Calculated properties

[GGA-PBEsol] Ca2MgV2O8 (space group R-3m, No. 166) (remark: doubtful: the cell and its end members may not have kept one structure): energy of mixing from Ca3V2O8 and Mg3V2O8 in the R-3m structure = 52.28 meV/atom